[r2SCAN+rVV10] COS/monolayer MoS2, freestanding, not dissociated, surface concentration 0.72E14 cm-2: shortest nonbonded S···S distance between adsorbate and surface = 3.67 Å, largest adsorption-induced change in C-O bond length = 0.000 Å, largest adsorption-induced change in S-C bond length = 0.000 Å